{"compound": "gaseous CCl2I", "system": "name: dichloroiodomethyl radical", "method": "ωB97X-D3(BJ)", "Hirshfeld charge on C [e]": -0.08, "Hirshfeld net atomic charge on each chlorine [e]": 0.01, "Hirshfeld charge on I [e]": 0.06, "spin population (Hirshfeld) of the carbon atom": 0.60, "Hirshfeld spin population per Cl atom": 0.14, "spin population (Hirshfeld) of the iodine atom": 0.12}
{"compound": "gaseous CHBr⁺", "system": "doublet, cation of: bromomethylene", "method": "ωB97X-D3(BJ)", "Hirshfeld charge on C [e]": 0.25, "Hirshfeld charge on H [e]": 0.18, "Hirshfeld charge on Br [e]": 0.58, "spin population (Hirshfeld) of the carbon atom": 0.72, "spin population (Hirshfeld) of the hydrogen atom": 0.06, "spin population (Hirshfeld) of the bromine atom": 0.22}
{"compound": "gaseous CH2FCl⁺", "system": "doublet, cation of: chlorofluoromethane", "method": "ωB97X-D3(BJ)", "Hirshfeld charge on C [e]": 0.15, "Hirshfeld net atomic charge on each hydrogen [e]": 0.15, "Hirshfeld charge on F [e]": 0.02, "Hirshfeld charge on Cl [e]": 0.52, "spin population (Hirshfeld) of the carbon atom": 0.10, "Hirshfeld spin population per H atom": 0.07}
{"compound": "gaseous CHFCl", "system": "name: chlorofluoromethyl radical", "method": "ωB97X-D3(BJ)", "Hirshfeld charge on C [e]": 0.02, "Hirshfeld charge on H [e]": 0.07, "Hirshfeld charge on F [e]": -0.07, "Hirshfeld charge on Cl [e]": -0.01, "spin population (Hirshfeld) of the carbon atom": 0.68, "spin population (Hirshfeld) of the hydrogen atom": 0.05}